Simulation summary

calcium hydride bromide (CaHBr) (P4/nmm), two-dimensional (2D) nanosheet, 1L nanosheet by HSE06@PBE => ionization potential 7.4 eV
InBi (F-43m), (110) surface, 11.8 Å film by PBEsol => ionization potential 4.1 eV
Pb3SSe2 (Immm), (001) surface, 19.6 Å film by PET-OMAD-S (machine-learned potential) => surface energy 0.4 J/m2
antimony sulfide (Sb2S3) (R-3m), two-dimensional (2D) nanosheet, 2L by HSEsol => electron affinity 5.1 eV